First-principles data

formula  space group  case  method  density of states within about 0.2 eV of the Fermi level [states/eV per atom]
HfTa6Mo2  C2/m  (001) surface, 9.4 Å film  DFT-HSE06  0.635